When the reaction Al-O + H2 → Al-H + H-O of one molecule with one Al-O bond in Al2SiO5 (amorphous) (one representative bond of length 1.87 Å between the attacked Al (bound to 5 O) and the departing O (bound to 4 Al, at 84°, 123° and 138° to the bond)) is calculated with r²SCAN on r²SCAN+rVV10 geometries (remark: not checked against measurements; a learned potential made the glass; the search is unsure in glasses with a metal), the encounter complex energy relative to the infinitely separated molecule and glass is 0.35 eV.